Simulation summary

We ran r²SCAN with spin–orbit coupling on orthorhombic ScCd₇ [Cmcm, orthorhombic] (r2SCAN structure, axes a < c < b) and found that its vF (Fermi-surface average) is 6.57 ×10⁵ m/s.